At the TASK level, Mo2GeSe6 (space group C2/m) shows an electronic density of states near the Fermi level (within about 0.2 eV) of 0.232 states/eV per atom.